{"formula": "2H-tantalum disulfide", "case": "freestanding sheet, 1-layer slab", "xc": "r²SCAN+rVV10", "remark": "doubtful: it includes the strain energy of another functional's geometry", "energy of formation [eV/atom]": -1.19}
{"formula": "TaMoN2", "sg": "P-3m1", "xc": "PBEsol", "remark": "doubtful: it includes the strain energy of another functional's geometry", "energy of formation [eV/atom]": -0.88}
{"formula": "HfTiH4", "sg": "R-3m", "xc": "PBE", "energy of formation [eV/atom]": -0.47}
{"formula": "Cr3TaCN3", "sg": "P3m1", "xc": "PBEsol", "energy of formation [eV/atom]": -0.58}